compound  symmetry  case  functional  remark  result
Hf  P63/mmc  Rh migration by the vacancy mechanism, on Hf's site, paired with a vacancy of Hf  PBEsol on r2SCAN geometries  the same calculation in r2SCAN missed its lab check on differences between solutes  intrinsic diffusion activation energy (equilibrium vacancies) 3.02 eV; E_a for diffusion at constant c_v 0.66 eV
hexagonal HfB2  P6/mmm, No. 191  vacancy-mediated migration of K, at a Hf lattice site with a paired Hf vacancy, rich limits bounded by the pure elements or by spontaneously forming vacancies, no competing compounds included  PBEsol on r2SCAN geometries  the same calculation in r2SCAN missed its lab check; may not be converged with the cell's size; diffusion in real samples may be far faster  E_a for diffusion, equilibrium c_v, Hf-rich 11.10 eV; E_a for diffusion, equilibrium c_v, B-rich 7.87 eV